First-principles data

crystal & space group & system & method & result \\
\hline
ScZnInO4 & R3m & +1% biaxial strain in the (0001) plane & PBEsol & lowest optical phonon at the zone centre (negative if imaginary) 79.04 cm⁻¹; mean electronic relative permittivity 4.693; long-wavelength refractive index (mean over directions) 2.166 \\
Li8S3O & Pm-3m & - & PBE & volume 13.6 Å³/atom \\